Calculated properties

BAlNSb (Pmm2, orthorhombic) by GGA-PBEsol => volume per atom 14.5 Å³/atom
ZnSiPSb (Pmm2, orthorhombic) by GGA-PBE => a-axis lattice constant 3.941 angstrom, length of lattice vector b 4.065 angstrom, cell parameter along the c axis 5.883 angstrom, ρ 4.338 g/cm³, mean nearest-neighbour (NN) spacing 2.419 angstrom